| Formula | Space group | Functional | Result |
|---|---|---|---|
| GeSn₃Te₄ | R3m | HSE06 hybrid DFT | computed minimum vertical gap between the valence and conduction bands 0.33 eV |
| Ba₆Sb₂Te₃ | R3̄c | HSE06 hybrid DFT | computed minimum vertical gap between the valence and conduction bands 1.35 eV; computed band gap in the presence of spin-orbit coupling 1.24 eV |
| lead oxide Pb₄O₇ | R3̄ | HSE06 hybrid DFT | computed minimum vertical gap between the valence and conduction bands 1.92 eV; computed band gap in the presence of spin-orbit coupling 1.90 eV; theoretical density 7.93 g cm⁻³; E_compound − E_competing phases 67 meV atom⁻¹ |
| NaLi2Ga4SbTe6 | P1 | HSE06 hybrid DFT | computed minimum vertical gap between the valence and conduction bands 1.86 eV; computed band gap in the presence of spin-orbit coupling 1.57 eV |
| Cu₂GeSe₄Sr | Ama2 | HSE06 hybrid DFT | computed minimum vertical gap between the valence and conduction bands 1.85 eV; computed band gap in the presence of spin-orbit coupling 1.70 eV |
| Bi6MoO9Cl6 | C2/m | HSE06 hybrid DFT | computed minimum vertical gap between the valence and conduction bands 3.37 eV; computed band gap in the presence of spin-orbit coupling 3.15 eV |
| RbSbO3 | Pnn2 | HSE06 hybrid DFT | computed minimum vertical gap between the valence and conduction bands 3.76 eV; computed band gap in the presence of spin-orbit coupling 3.77 eV |
| cadmium osmium oxide Cd₂OsO₆ | P4₂/mnm | HSE06 hybrid DFT | computed minimum vertical gap between the valence and conduction bands 1.44 eV |
| cesium gold iodide Cs₄AuI₃ | P4/mmm | HSE06 hybrid DFT | computed minimum vertical gap between the valence and conduction bands 3.62 eV |
| cesium tantalum tungsten nitride CsTaWN₄ | P31m | r2SCAN+rVV10 | computed minimum vertical gap between the valence and conduction bands 1.92 eV |
| magnesium zinc oxide Mg₃ZnO₄ | I4/mmm | HSE06 hybrid DFT | computed minimum vertical gap between the valence and conduction bands 5.47 eV |
| AlAsCa₂O₆ | P2₁/c | HSE06 hybrid DFT | computed minimum vertical gap between the valence and conduction bands 4.67 eV; computed band gap in the presence of spin-orbit coupling 4.66 eV |